DFT results

CaPb$_2$O$_2$Cl$_2$, Pb-site Sn (Sn$_{Pb}$) in a sheet, 1 of 10 replaced; HSEsol; theoretical largest energy gap near the Fermi level: 3.526 eV; theoretical E$_{gap}$ (HOMO-LUMO): 3.526 eV
Pt5Cu6Zn (Immm); DFT-PBEsol; cell volume per atom: 13.1 Å^3/atom
platinum (110) (No. 139), 16.6 Å thick; DFT-HSE06 (remark: doubtful: it includes the strain energy of another functional's geometry); surface energy per unit area: 1.47 J/m² [experimental value: Pt (Fm-3m): mean surface energy 2.28 J/m² (at the melting point)]
Ca$_2$MgAsSb (100) (No. 36), 6.6 Å thick; DFT-PBEsol; conduction band minimum below the vacuum level: 3.58 eV
InGa2N2As (P3m1), neutral Ga vacancy (next to 1 N), 24-atom cell, from the pure elements; PET-OMat-S (machine-learned potential); formation energy: 1.45 eV
Nb5Mo (Cmmm), (010) surface, 6.8 Å film; DFT-PBEsol; surface energy per unit area: 2.44 J/m²
Y$_3$Zn (No. 123); DFT-PBEsol; density of states within about 0.4 eV of the Fermi energy: 1.234 states/eV per atom
HfZrTi$_4$N$_6$ (No. 156), neutral N vacancy (V$_{N}$) (site 5 of 6), 48-atom host supercell, chemical potentials taken from the elemental phases; DFT-r2SCAN; formation energy: 3.02 eV